First-principles data

## single Ge adatom on the Cu(110) surface
r²SCAN+rVV10 results
remark: not checked against measurements
adatom binding energy relative to the free atom (negative = bound): -4.783 eV